Relaxed structures from a DFT study of these cases:
- an O vacancy with 2 N in place of 2 O beside it near the interface of amorphous Al2O3 on amorphous SiO2
- an O vacancy near the interface of amorphous Al2O3 on amorphous SiO2

They can include metastable forms and reference structures, such as a clean host or a free molecule. Learned potentials proposed many of the starting structures, and made any amorphous part.

A periodic cell (Al52N2O145Si35, charge +2), relaxed in r2SCAN:
234
Lattice="11 0 0 0 11 0 0 0 24.3453" pbc="T T T"
Al 5.382 1.004 0.122
Al 2.393 8.38 0.054
Al 2.505 2.886 0.158
O 2.879 6.332 0.229
Si 7.122 7.407 0.271
O 1.046 1.937 0.386
Si 8.903 5.145 0.435
O 4.192 8.708 0.375
O 4.087 2.147 0.517
Al 6.006 4.809 0.599
O 2.359 10.28 0.603
Al 0.857 0.201 0.767
Al 10.527 2.803 0.863
O 9.47 1.518 1.219
O 7.66 4.344 1.18
O 6.065 6.535 1.208
Al 9.856 7.757 1.224
O 8.094 8.293 1.274
Al 3.828 10.035 1.596
O 5.16 0.19 1.738
O 9.571 6.032 1.663
O 1.857 7.977 1.707
O 2.643 3.676 1.796
Al 2.394 6.306 1.958
O 5.444 4.097 2.098
Al 4.186 2.928 2.185
O 10.922 3.542 2.427
O 0.614 10.847 2.522
Al 8.524 1.253 2.602
O 10.514 8.512 2.611
O 7.514 10.822 2.814
Al 5.447 6.765 2.94
Al 7.432 9.076 2.861
Al 1.259 9.179 2.87
Al 7.133 4.098 3.017
Al 10.333 5.15 3.015
O 1.208 5.523 3
O 5.829 8.443 3.019
O 7.104 2.262 3.129
Al 1.529 3.668 3.22
O 3.7 6.426 3.213
O 3.075 9.87 3.177
Al 5.944 0.846 3.265
O 4.423 1.971 3.645
O 8.763 4.404 3.724
Al 0.33 0.845 3.938
O 1.655 1.981 3.927
O 9.618 1.353 4.005
O 6.349 5.588 3.979
O 8.406 8.385 4.14
O 10.182 6.265 4.372
Al 10.203 8.002 4.353
O 2.782 4.047 4.473
O 0.975 8.563 4.522
Al 3.878 10.274 4.677
O 5.562 10.825 4.693
Al 3.049 5.738 4.783
Al 3.167 2.309 4.991
Al 9.451 2.36 5.444
Al 9.127 5.205 5.379
O 10.914 3.316 5.463
O 0.252 10.889 5.494
O 3.01 0.517 5.622
O 3.563 8.8 5.627
Al 6.217 5.938 5.797
Al 7.899 8.202 5.85
O 4.385 5.704 5.906
Al 1.877 8.335 5.963
O 8.431 3.646 6.1
O 7.991 6.375 6.055
O 1.994 6.591 6.107
Al 6.513 0.028 6.229
O 6.105 7.722 6.215
O 9.861 8.345 6.247
O 7.983 10.028 6.166
Al 9.71 10.395 6.486
Al 1.612 0.13 6.604
O 6.57 1.669 6.618
O 3.52 2.938 6.725
O 9.514 1.226 6.787
O 10.301 5.497 6.786
Al 4.729 8.542 6.905
Al 10.988 3.942 7.064
O 6.111 4.573 7.073
Al 7.155 3.155 7.154
Al 4.343 4.505 7.285
O 5.586 10.016 7.273
O 1.679 9.488 7.373
O 1.284 1.427 7.744
Al 9.871 6.926 7.738
O 1.557 4.239 7.752
Al 1.82 5.978 7.784
Al 2.49 2.775 8.233
O 10.13 10.47 8.249
Al 10.514 1.29 8.354
O 10.198 3.101 8.441
O 3.448 5.831 8.466
O 3.99 8.744 8.546
O 8.739 8.113 8.585
N 0.483 6.792 8.726
O 8.72 5.676 8.898
O 7.468 3.262 8.954
O 4.335 3.618 8.996
Al 2.415 9.354 9.033
Al 5.695 9.653 9.01
Al 8.912 9.719 9.274
O 7.312 10.429 9.337
Al 9.06 4.028 9.4
Al 7.707 6.994 9.461
O 5.063 0.222 9.662
O 6.201 7.965 9.664
Al 5.956 3.676 9.762
O 2.415 10.869 9.95
O 1.832 2.752 9.951
Al 3.966 5.3 10.095
O 10.835 1.06 10.246
O 5.763 5.337 10.337
O 1.919 8.212 10.419
Al 6.675 0.718 10.474
Al 0.543 7.043 10.515
Al 1.564 1.209 10.833
O 8.284 1.354 10.904
O 9.425 9.964 10.901
O 10.015 4.128 10.973
Al 4.051 10.929 11.046
O 5.909 2.473 11.057
Si 9.6 0.5 11.248
Al 1.164 3.894 11.238
O 4.015 6.813 11.172
O 7.744 6.837 11.221
Al 5.874 7.077 11.272
N 3.048 4.264 11.446
O 10.216 7.607 11.369
Si 3.055 8.053 11.633
O 3.909 9.347 11.678
O 1.03 5.702 11.812
O 5.813 0.052 11.925
O 3.015 0.989 12.039
O 7.643 4 12.122
O 0.877 2.473 12.311
Si 8.968 7.214 12.259
Si 9.186 4.341 12.417
Si 6.412 3.052 12.531
O 10.088 0.723 12.775
O 5.946 7.871 12.827
O 9.283 5.812 13.013
O 2.205 7.701 12.958
Si 3.624 4.026 13.087
O 5.243 4.025 13.111
Si 1.617 6.248 13.341
O 8.497 8.318 13.304
Si 10.715 2.056 13.435
Si 6.058 0.349 13.498
O 6.769 1.832 13.527
O 9.753 3.334 13.511
Si 3.191 1.127 13.684
O 2.854 5.282 13.769
O 3.138 2.727 13.919
Si 6.98 8.517 13.878
O 6.85 10.134 14.148
O 4.594 0.519 14.157
O 2.042 0.269 14.387
O 0.526 6.324 14.49
O 0.097 1.77 14.956
O 6.883 7.788 15.294
Si 1.04 0.63 15.624
Si 10.985 6.463 16.039
O 0.249 10.347 16.122
O 9.8 5.403 16.338
O 10.419 7.954 16.311
O 1.885 1.268 16.807
Si 6.843 7.846 16.901
O 1.231 6.171 17.006
Si 10.706 9.274 17.209
O 5.422 7.236 17.329
O 7.063 9.415 17.347
O 7.847 6.724 17.48
O 8.207 1.153 17.582
O 1.698 3.692 17.642
Si 8.867 5.499 17.683
O 8.232 3.992 17.899
O 3.204 8.263 17.938
O 9.448 9.888 17.988
Si 1.897 2.182 18.128
Si 1.878 5.215 18.135
Si 7.995 10.565 18.08
O 3.437 5.63 18.208
Si 4.211 7.054 18.333
O 0.727 8.915 18.392
Si 8.047 2.5 18.553
O 3.329 1.983 18.853
O 9.782 6.062 18.902
Si 2.207 8.967 18.988
O 0.77 1.667 19.197
O 6.557 2.264 19.185
O 2.633 10.489 19.211
O 1.143 5.328 19.581
O 7.359 10.768 19.57
O 9.091 2.416 19.814
Si 3.363 0.742 19.901
O 4.674 7.192 19.891
Si 6.366 0.939 20.127
O 4.873 0.354 20.181
Si 10.701 5.758 20.204
O 2.319 8.132 20.371
Si 0.833 1.357 20.807
O 9.797 4.687 20.998
Si 3.628 7.504 21.094
O 2.418 1.169 21.177
Si 9.622 3.123 21.185
O 10.991 0.08 21.311
O 10.988 6.843 21.34
O 6.629 1.363 21.638
O 0.109 2.582 21.57
O 3.316 6.186 21.958
O 4.287 8.609 22.075
O 9.907 8.962 22.13
O 8.593 2.849 22.4
Si 10.098 10.504 22.549
Si 0.004 7.848 22.593
O 8.678 0.242 22.717
Si 7.725 1.539 22.794
O 1.505 8.336 22.94
O 2.477 4.054 23.28
Si 3.418 5.348 23.329
Si 5.056 9.143 23.357
O 5.138 10.716 23.373
O 6.468 8.357 23.529
O 4.952 4.903 23.626
O 7.989 6.211 23.907
O 10.457 7.334 24.031
O 10.798 10.486 23.992
O 6.899 1.76 24.166
O 10.003 4.157 24.236

A periodic cell (Al52N2O145Si35, charge +2), relaxed in r2SCAN:
234
Lattice="11 0 0 0 11 0 0 0 24.3453" pbc="T T T"
Al 2.33 8.38 0.024
Al 5.341 0.993 0.092
Al 2.423 2.857 0.09
O 2.825 6.312 0.197
Si 7.041 7.361 0.27
O 4.128 8.703 0.328
O 0.958 1.918 0.38
O 4.004 2.106 0.459
Si 8.825 5.109 0.468
Al 5.939 4.76 0.593
O 2.302 10.28 0.556
Al 0.794 0.174 0.759
Al 10.436 2.761 0.884
O 7.588 4.302 1.206
O 5.977 6.488 1.197
Al 9.761 7.722 1.235
O 9.389 1.473 1.265
O 8.001 8.258 1.27
Al 3.76 10.02 1.553
O 5.103 0.16 1.696
O 2.549 3.639 1.729
O 9.469 6.006 1.701
O 1.754 7.952 1.653
Al 2.298 6.284 1.919
Al 4.09 2.881 2.13
O 5.356 4.038 2.074
O 10.787 3.5 2.46
O 0.529 10.782 2.501
O 10.418 8.449 2.637
Al 8.437 1.198 2.65
O 7.434 10.758 2.85
O 1.075 5.487 2.903
Al 5.338 6.712 2.925
Al 7.324 9.004 2.878
Al 1.168 9.11 2.865
Al 7.036 4.047 3.034
O 5.705 8.393 2.996
O 7.011 2.212 3.125
Al 1.437 3.639 3.143
Al 10.221 5.117 3.06
O 2.979 9.8 3.11
Al 5.847 0.798 3.248
O 3.584 6.383 3.202
O 4.313 1.903 3.577
O 8.658 4.379 3.784
Al 0.236 0.772 3.928
O 1.522 1.952 3.869
O 6.24 5.526 3.95
O 9.53 1.292 4.052
O 8.265 8.209 4.11
O 2.678 4.009 4.379
Al 10.114 7.918 4.367
O 10.161 6.15 4.496
O 0.931 8.441 4.498
Al 3.76 10.168 4.614
O 5.437 10.703 4.623
Al 2.972 5.669 4.792
Al 3.042 2.237 4.892
O 2.913 0.432 5.524
Al 9.089 5.057 5.517
O 0.195 10.813 5.466
Al 9.388 2.187 5.572
O 10.802 3.212 5.635
O 3.463 8.695 5.573
Al 6.148 5.801 5.792
O 4.322 5.575 5.875
Al 7.878 8.05 5.866
O 7.892 6.234 6.026
Al 1.77 8.227 5.975
O 9.77 8.422 6.098
Al 6.378 10.889 6.138
O 8.348 3.467 6.174
O 1.918 6.489 6.166
O 7.816 9.875 6.226
O 6.029 7.588 6.325
O 6.477 1.539 6.425
Al 9.615 10.207 6.505
Al 1.556 0.06 6.551
O 3.355 2.847 6.561
Al 4.622 8.438 6.837
O 9.466 1.003 6.867
O 6.054 4.399 7.004
O 10.08 5.314 7.054
Al 7.026 2.949 7.213
Al 4.3 4.302 7.221
Al 10.868 3.771 7.274
O 5.339 9.972 7.256
O 1.668 9.438 7.363
O 1.258 1.281 7.767
O 1.494 4.129 7.799
Al 1.816 5.851 7.861
Al 2.476 2.666 8.221
O 10.119 10.192 8.296
Al 10.518 1.042 8.405
O 3.522 5.728 8.414
Al 9.779 6.34 8.43
O 3.751 8.273 8.452
O 10.14 2.818 8.607
O 4.142 3.276 8.752
O 8.566 7.69 8.839
O 7.366 2.645 8.927
N 0.541 6.582 8.944
Al 5.925 9.907 8.893
Al 2.357 9.294 9.021
O 7.502 10.554 9.138
Al 8.898 9.447 9.341
O 8.64 5.201 9.365
Al 4.52 6.857 9.371
O 5.204 0.402 9.515
Al 8.871 3.376 9.749
O 5.789 5.583 9.727
Al 7.416 6.445 9.703
O 5.943 8.241 9.696
O 2.618 10.799 9.918
Al 6.863 1.194 10.025
O 1.851 2.648 9.965
Al 4.771 4.03 10.176
O 0.004 0.751 10.296
O 1.958 8.273 10.556
O 8.585 1.594 10.714
Al 0.635 6.975 10.68
Al 1.701 1.125 10.839
Al 4.311 0.036 10.975
O 5.823 2.812 11.012
O 9.193 9.98 10.988
O 10.367 4.039 11.063
Si 9.668 0.471 11.248
O 4.226 7.019 11.196
Al 1.363 3.841 11.253
O 10.15 7.563 11.27
N 3.33 4.162 11.45
O 7.502 7.108 11.376
Al 5.84 8.023 11.527
O 4.195 9.377 11.595
O 6.114 0.264 11.711
Si 3.148 8.166 11.702
O 7.924 3.986 11.808
O 1.224 5.737 11.935
O 3.187 0.959 12.01
Si 8.931 7.277 12.258
O 1.048 2.395 12.368
Si 6.553 3.307 12.393
Si 9.427 4.36 12.377
O 10.074 0.776 12.78
O 9.268 5.843 12.943
Si 3.873 4.147 13.092
O 5.511 4.359 13.083
O 2.409 7.767 13.067
O 6.05 8.443 13.15
Si 6.353 0.553 13.308
O 6.921 2.086 13.374
Si 10.819 2.063 13.433
Si 1.806 6.281 13.431
O 8.683 8.377 13.382
Si 3.458 1.175 13.642
O 9.884 3.378 13.553
O 3.535 2.771 13.887
O 3.04 5.322 13.85
O 4.878 0.506 13.982
Si 7.292 8.889 14.058
O 7.325 10.528 14.076
O 2.329 0.37 14.44
O 0.651 6.373 14.525
O 0.23 1.731 14.935
O 7.179 8.184 15.472
Si 1.235 0.663 15.617
Si 0.03 6.524 16.049
O 0.472 10.342 16.077
O 9.797 5.506 16.323
O 10.478 8.023 16.297
O 1.981 1.325 16.849
Si 6.916 7.99 17.044
O 1.233 6.2 17.054
Si 10.787 9.356 17.168
O 5.465 7.33 17.284
O 8.215 1.257 17.605
O 7.886 6.82 17.586
O 7.049 9.512 17.633
O 1.7 3.72 17.707
Si 8.895 5.57 17.695
O 8.229 4.077 17.887
O 3.2 8.271 17.898
O 9.507 10.034 17.86
O 3.487 5.652 18.147
Si 1.924 2.21 18.185
Si 1.919 5.248 18.161
Si 8.067 10.689 18.164
Si 4.243 7.088 18.282
O 0.735 8.986 18.407
Si 8.049 2.601 18.569
O 3.339 2.031 18.946
O 9.848 6.039 18.915
Si 2.23 8.985 18.969
O 0.785 1.643 19.216
O 6.56 2.363 19.203
O 2.712 10.492 19.188
O 1.226 5.391 19.627
O 7.515 10.947 19.686
O 9.105 2.516 19.819
O 4.686 7.206 19.85
Si 3.4 0.739 19.93
O 4.93 0.378 20.163
Si 6.395 1.044 20.158
Si 10.76 5.777 20.226
O 2.323 8.13 20.338
Si 0.83 1.305 20.821
O 9.907 4.698 21.061
Si 3.632 7.499 21.056
O 2.413 1.09 21.204
Si 9.658 3.142 21.217
O 10.947 0.04 21.292
O 10.963 6.909 21.325
O 0.115 2.527 21.599
O 6.562 1.514 21.67
O 3.317 6.191 21.934
O 4.261 8.626 22.028
O 9.798 8.963 22.156
O 8.604 2.879 22.418
Si 10.019 10.511 22.532
Si 10.922 7.867 22.608
O 8.611 0.28 22.676
Si 7.689 1.597 22.808
O 1.421 8.371 22.93
O 2.422 4.044 23.225
Si 3.376 5.332 23.3
Si 5.022 9.128 23.327
O 5.158 10.697 23.339
O 6.405 8.296 23.506
O 4.9 4.86 23.608
O 7.919 6.161 23.922
O 10.382 7.323 24.04
O 10.71 10.505 23.979
O 6.858 1.785 24.183
O 9.941 4.135 24.275

A periodic cell (Al52N2O145Si35, charge +3, net moment 1 μB), relaxed in r2SCAN:
234
Lattice="11 0 0 0 11 0 0 0 24.3453" pbc="T T T"
Al 2.384 8.409 0.015
Al 5.364 1.002 0.119
Al 2.494 2.897 0.098
O 2.861 6.341 0.188
Si 7.078 7.406 0.232
O 4.181 8.7 0.315
O 1.022 1.955 0.358
Si 8.865 5.158 0.441
O 4.077 2.164 0.489
Al 5.978 4.808 0.602
O 2.384 10.293 0.561
Al 0.889 0.208 0.72
Al 10.502 2.818 0.838
O 9.416 1.561 1.23
O 7.633 4.347 1.188
O 6.041 6.535 1.191
Al 9.785 7.792 1.206
O 8.031 8.325 1.222
O 1.779 7.988 1.64
Al 3.843 9.991 1.587
O 5.14 0.182 1.719
O 2.602 3.686 1.731
O 9.516 6.068 1.666
Al 2.353 6.332 1.908
O 5.407 4.125 2.112
Al 4.146 2.952 2.161
O 10.867 3.574 2.403
O 0.593 10.86 2.465
Al 8.461 1.273 2.615
O 10.421 8.553 2.598
Al 7.338 9.072 2.823
Al 1.204 9.173 2.834
O 7.487 10.82 2.842
O 1.141 5.544 2.92
Al 5.401 6.779 2.915
O 5.705 8.482 2.908
Al 7.101 4.109 3.028
Al 10.285 5.189 3.012
O 7.041 2.272 3.129
Al 1.5 3.703 3.146
O 3.005 9.837 3.126
O 3.65 6.439 3.178
Al 5.874 0.846 3.267
O 4.343 1.956 3.598
O 8.738 4.422 3.736
Al 0.275 0.832 3.888
O 9.595 1.432 3.985
O 1.514 2.056 3.955
O 6.332 5.622 3.988
O 8.234 8.193 4.045
Al 10.12 7.994 4.316
O 2.782 4.063 4.353
O 0.936 8.485 4.444
O 10.2 6.234 4.455
Al 3.785 10.206 4.64
O 5.456 10.745 4.619
Al 3.024 5.732 4.753
Al 3.078 2.297 4.93
Al 9.27 5.06 5.437
O 0.196 10.883 5.41
O 2.936 0.486 5.548
Al 9.412 2.358 5.471
O 10.693 3.586 5.611
O 3.503 8.696 5.551
Al 6.172 5.88 5.797
Al 7.867 8.216 5.792
O 4.337 5.705 5.901
Al 1.796 8.262 5.897
O 9.73 8.523 6.018
O 8.324 3.605 6.108
O 1.929 6.511 6.098
O 7.831 10.022 6.096
O 8.048 6.271 6.234
O 6.103 7.657 6.229
Al 6.353 10.96 6.166
O 6.386 1.627 6.387
Al 9.611 10.334 6.385
Al 1.546 0.086 6.54
O 3.314 2.972 6.611
O 9.471 1.161 6.739
Al 4.629 8.429 6.864
O 6.031 4.495 7.016
Al 7.013 3.031 7.058
Al 4.263 4.425 7.236
O 10.295 5.557 7.197
O 1.585 9.438 7.241
O 5.386 9.974 7.232
Al 10.855 3.91 7.333
O 1.197 1.373 7.699
Al 1.823 5.933 7.787
Al 8.916 6.319 7.86
O 1.444 4.221 7.959
Al 2.454 2.72 8.234
O 9.97 10.303 8.177
Al 10.43 1.125 8.318
O 10.023 2.917 8.543
O 3.471 5.73 8.465
O 3.83 8.561 8.488
O 8.347 7.77 8.686
O 7.221 2.92 8.829
O 4.199 3.336 8.822
N 1.057 7.193 8.913
Al 2.131 8.956 8.92
Al 5.64 9.64 8.948
O 7.26 10.44 9.098
O 8.354 5.29 9.217
Al 8.744 9.478 9.176
Al 5.747 3.475 9.586
Al 8.776 3.469 9.697
O 5.048 0.086 9.837
Al 7.145 6.578 9.78
O 2.25 10.567 9.841
O 1.838 2.589 9.948
O 5.795 5.234 9.932
O 6.029 8.116 9.864
Al 4.056 5.522 10.137
O 10.852 0.84 10.167
Al 6.761 0.686 10.35
O 8.448 1.522 10.503
Al 0.564 7.047 10.729
Al 1.508 1.06 10.761
O 1.957 8.172 10.836
O 9.204 9.922 10.803
Al 3.733 10.631 10.817
O 5.892 2.386 11.007
O 10.21 4.045 10.986
Si 9.544 0.439 11.1
Al 1.177 3.774 11.184
O 9.991 7.439 11.172
N 3.088 4.31 11.337
O 4.224 6.804 11.425
O 7.407 6.969 11.495
Al 5.795 7.993 11.645
O 4.158 9.201 11.737
O 7.824 3.868 11.777
O 2.917 0.704 11.936
O 1.08 5.713 11.942
Si 3.149 7.951 11.907
O 6.703 10.85 11.888
O 0.902 2.334 12.264
Si 8.848 7.202 12.27
Si 6.499 3.08 12.38
Si 9.309 4.305 12.367
O 9.918 0.732 12.647
O 5.38 4.143 12.904
Si 3.753 4.003 12.96
O 9.202 5.77 12.967
O 2.416 7.585 13.285
O 6.025 8.315 13.304
Si 6.449 0.353 13.385
O 6.889 1.951 13.448
Si 10.705 1.964 13.351
O 8.662 8.355 13.359
Si 3.395 0.972 13.512
O 9.803 3.297 13.503
Si 1.695 6.131 13.487
O 3.427 2.579 13.63
O 4.849 0.348 13.703
O 2.89 5.08 13.808
Si 7.294 8.764 14.174
O 7.237 10.391 14.411
O 2.347 0.228 14.457
O 0.544 6.207 14.575
O 0.186 1.576 14.81
O 7.34 7.963 15.547
Si 1.209 0.575 15.573
Si 10.964 6.452 16.101
O 0.448 10.275 16.084
O 10.443 7.965 16.316
O 9.715 5.466 16.39
O 1.911 1.321 16.781
O 1.186 6.16 17.094
Si 6.924 7.908 17.096
O 5.442 7.29 17.242
Si 10.76 9.3 17.179
O 8.192 1.208 17.637
O 7.025 9.456 17.628
O 1.701 3.692 17.69
Si 8.855 5.52 17.783
O 7.831 6.762 17.782
O 3.172 8.223 17.867
O 9.484 9.984 17.873
O 8.197 4.027 17.952
Si 1.915 2.174 18.136
O 3.481 5.62 18.145
Si 1.916 5.209 18.172
Si 8.04 10.63 18.172
Si 4.233 7.058 18.258
O 0.712 8.943 18.421
Si 8.038 2.545 18.606
O 3.339 1.97 18.878
Si 2.221 8.948 18.944
O 9.866 5.971 18.963
O 2.716 10.456 19.135
O 0.779 1.625 19.184
O 6.554 2.309 19.251
O 1.253 5.327 19.656
O 7.497 10.879 19.702
O 4.697 7.213 19.818
Si 3.399 0.698 19.886
O 9.105 2.472 19.851
O 4.918 0.344 20.19
Si 6.391 0.981 20.189
Si 10.795 5.727 20.256
O 2.336 8.12 20.329
Si 0.842 1.286 20.782
Si 3.663 7.516 21.037
O 9.938 4.663 21.112
O 2.416 1.054 21.161
Si 9.674 3.107 21.234
O 10.927 0.041 21.259
O 0.008 6.878 21.336
O 0.14 2.495 21.598
O 6.588 1.468 21.698
O 3.368 6.213 21.929
O 4.288 8.658 21.998
O 9.865 8.959 22.138
O 8.638 2.831 22.448
Si 10.057 10.514 22.536
Si 10.997 7.865 22.59
O 8.628 0.229 22.708
Si 7.716 1.553 22.837
O 1.484 8.378 22.914
O 2.47 4.07 23.22
Si 3.42 5.361 23.294
Si 5.048 9.151 23.302
O 5.169 10.722 23.349
O 6.438 8.325 23.459
O 4.941 4.891 23.618
O 7.966 6.209 23.894
O 10.424 7.368 24.022
O 10.787 10.532 23.958
O 6.905 1.755 24.217
O 9.983 4.19 24.237

A periodic cell (Al52N2O145Si35, charge +3, net moment 1 μB), relaxed in r2SCAN:
234
Lattice="11 0 0 0 11 0 0 0 24.3453" pbc="T T T"
Al 5.379 1.007 0.13
Al 2.418 8.36 0.06
Al 2.507 2.89 0.169
O 2.886 6.333 0.232
Si 7.115 7.401 0.269
O 1.048 1.933 0.386
Si 8.89 5.135 0.433
O 4.211 8.703 0.385
O 4.089 2.154 0.529
Al 5.997 4.806 0.609
O 2.374 10.266 0.6
Al 0.882 0.193 0.761
Al 10.529 2.8 0.851
O 9.454 1.531 1.219
O 7.653 4.34 1.188
O 6.062 6.533 1.214
Al 9.842 7.761 1.224
O 8.085 8.291 1.272
O 9.579 6.03 1.645
Al 3.841 10.027 1.604
O 5.161 0.195 1.745
O 1.86 7.966 1.709
O 2.636 3.675 1.81
Al 2.398 6.295 1.962
O 5.439 4.105 2.117
Al 4.181 2.932 2.2
O 10.916 3.538 2.419
O 0.62 10.845 2.513
Al 8.516 1.254 2.608
O 10.514 8.512 2.604
O 7.511 10.824 2.815
Al 5.451 6.767 2.949
Al 7.424 9.079 2.857
Al 1.264 9.175 2.865
Al 7.128 4.101 3.026
Al 10.331 5.153 3.007
O 1.191 5.513 2.981
O 5.82 8.449 3.019
O 7.102 2.267 3.141
Al 1.52 3.662 3.237
O 3.702 6.416 3.222
O 3.074 9.868 3.179
Al 5.94 0.852 3.274
O 4.417 1.973 3.659
O 8.764 4.414 3.722
Al 0.331 0.833 3.935
O 1.645 1.979 3.945
O 9.623 1.356 3.998
O 6.368 5.599 3.995
O 8.402 8.373 4.127
Al 10.203 8.005 4.345
O 10.191 6.265 4.369
O 2.774 4.047 4.487
O 0.975 8.557 4.515
Al 3.879 10.277 4.678
O 5.56 10.828 4.697
Al 3.077 5.729 4.796
Al 3.163 2.305 5.008
Al 9.447 2.367 5.432
O 10.887 3.364 5.435
Al 9.16 5.195 5.388
O 0.245 10.875 5.486
O 3.002 0.508 5.63
O 3.575 8.796 5.623
Al 6.24 5.933 5.815
Al 7.894 8.22 5.834
O 4.402 5.695 5.924
Al 1.891 8.335 5.945
O 8.437 3.656 6.106
O 8.04 6.388 6.101
O 2.002 6.591 6.1
O 7.985 10.041 6.141
Al 6.514 0.038 6.23
O 6.119 7.718 6.199
O 9.853 8.345 6.241
Al 9.703 10.41 6.481
Al 1.599 0.117 6.602
O 6.579 1.678 6.613
O 3.515 2.932 6.745
O 9.521 1.238 6.777
O 10.336 5.506 6.811
Al 4.746 8.542 6.899
Al 10.976 3.925 7.061
O 6.132 4.575 7.078
Al 7.168 3.154 7.168
Al 4.365 4.484 7.3
O 5.603 10.011 7.272
O 1.67 9.464 7.371
O 1.264 1.421 7.728
Al 1.834 5.949 7.749
Al 9.761 6.936 7.665
O 1.538 4.23 7.761
Al 2.463 2.757 8.236
O 10.117 10.47 8.241
Al 10.504 1.289 8.363
O 10.187 3.101 8.438
O 3.434 5.829 8.467
O 3.997 8.747 8.532
O 8.711 8.124 8.579
N 0.441 6.749 8.726
O 8.732 5.693 8.896
O 7.479 3.267 8.966
O 4.371 3.645 9.013
Al 2.436 9.373 9.023
Al 5.696 9.662 9.014
Al 8.901 9.727 9.277
O 7.307 10.445 9.338
Al 9.064 4.036 9.409
Al 7.699 6.998 9.48
O 5.058 0.234 9.66
O 6.197 7.976 9.672
Al 5.982 3.685 9.792
O 1.831 2.741 9.943
O 2.404 10.876 9.938
Al 3.991 5.287 10.083
O 10.82 1.058 10.245
O 5.788 5.356 10.34
O 1.892 8.16 10.338
Al 6.668 0.722 10.487
Al 0.525 6.992 10.572
Al 1.551 1.206 10.828
O 8.274 1.354 10.922
O 9.418 9.961 10.901
O 10.007 4.144 10.97
Al 4.05 10.94 11.047
O 5.904 2.482 11.083
Al 1.218 3.864 11.249
O 4.006 6.797 11.154
O 7.737 6.841 11.235
Si 9.59 0.496 11.254
Al 5.865 7.087 11.277
O 10.2 7.604 11.371
N 3.104 4.25 11.473
Si 3.034 8.034 11.575
O 3.883 9.331 11.596
O 1.049 5.666 11.81
O 5.795 0.047 11.931
O 3.01 0.99 12.04
O 7.647 4 12.13
O 0.881 2.459 12.312
Si 8.958 7.214 12.274
Si 9.191 4.344 12.42
Si 6.424 3.051 12.556
O 10.089 0.717 12.778
O 5.925 7.888 12.826
O 2.166 7.705 12.894
O 9.285 5.814 13.024
Si 3.654 4.041 13.134
O 5.27 4.027 13.163
Si 1.63 6.247 13.341
O 8.485 8.319 13.315
Si 10.714 2.05 13.438
Si 6.051 0.349 13.506
O 6.779 1.822 13.537
O 9.764 3.335 13.508
Si 3.186 1.135 13.685
O 2.879 5.31 13.778
O 3.137 2.735 13.931
Si 6.964 8.52 13.881
O 4.588 0.527 14.161
O 6.84 10.134 14.157
O 2.037 0.273 14.382
O 0.535 6.332 14.483
O 0.092 1.767 14.961
O 6.861 7.784 15.292
Si 1.04 0.629 15.623
Si 10.994 6.465 16.032
O 0.259 10.342 16.127
O 9.813 5.398 16.331
O 10.419 7.95 16.314
O 1.889 1.268 16.805
Si 6.845 7.847 16.896
O 1.241 6.176 16.999
Si 10.71 9.271 17.209
O 5.431 7.238 17.348
O 7.07 9.414 17.345
O 7.855 6.724 17.466
O 8.205 1.151 17.576
O 1.704 3.696 17.638
Si 8.867 5.493 17.663
O 8.225 3.989 17.878
O 3.204 8.255 17.947
O 9.455 9.891 17.992
Si 1.905 2.187 18.119
Si 1.888 5.219 18.126
Si 8 10.562 18.076
O 3.447 5.627 18.211
Si 4.218 7.05 18.345
O 0.725 8.906 18.399
Si 8.044 2.501 18.535
O 3.332 1.984 18.854
O 9.769 6.041 18.901
Si 2.206 8.964 18.99
O 0.772 1.681 19.192
O 6.559 2.263 19.183
O 2.63 10.489 19.204
O 1.151 5.342 19.573
O 7.367 10.769 19.569
O 9.091 2.433 19.799
Si 3.366 0.739 19.894
O 4.674 7.194 19.904
Si 6.366 0.934 20.117
O 4.874 0.347 20.18
Si 10.709 5.763 20.189
O 2.317 8.141 20.382
Si 0.841 1.363 20.793
O 9.83 4.688 21.01
Si 3.627 7.506 21.102
O 2.417 1.16 21.174
Si 9.62 3.126 21.172
O 10.97 0.101 21.306
O 10.977 6.863 21.318
O 6.624 1.374 21.629
O 0.1 2.57 21.576
O 3.312 6.186 21.962
O 4.274 8.613 22.09
O 9.924 8.985 22.11
O 8.583 2.853 22.383
Si 0.011 7.853 22.577
Si 10.095 10.529 22.558
O 8.67 0.25 22.724
Si 7.713 1.546 22.791
O 1.507 8.314 22.955
O 2.468 4.057 23.289
Si 3.418 5.345 23.33
Si 5.064 9.143 23.36
O 5.154 10.717 23.379
O 6.473 8.35 23.519
O 4.949 4.894 23.631
O 7.981 6.203 23.907
O 10.414 7.37 24.004
O 10.803 10.499 23.99
O 6.894 1.772 24.163
O 9.989 4.148 24.225
